* Co₂Mn₂SiGe (P6̄m2): GGA-PBEsol magnetic moment 0.9 μ_B/atom
* Ba3Au4Cu2 (C2/m), (010) surface, 4.6 Å film: HSE workfunction 3.2 eV
* BaMgS2 (Pmmn), (010) surface, 12.5 Å film: GGA-PBEsol E_surf 0.5 J/m^2
* ScBN2 (P3m1), (11-20) surface, 4.6 Å film: MACE-MPA-0 (machine-learned potential) E_surf 0.0 J/m^2
* PdGeSe₃ (C2/m): RS-DDH computed largest energy gap near the Fermi level 1.490 eV, computed E_LUMO − E_HOMO 1.490 eV
* AgYS₂ (100) surface (C2/m), 13.0-Å-thick slab: TASK computed direct gap E_g,dir 3.129 eV
* NiCsI₃ (P6₃/mmc): HSE (remark: not the ground state) magnetic moment 0.4 μ_B/atom
* Mo₃TiS₅Se₃ (Cm), Sb_Se defect (site 2 of 3), 1 in every 6 substituted: HSE DOS near E_F (about ±0.4 eV) 0.357 states/eV per atom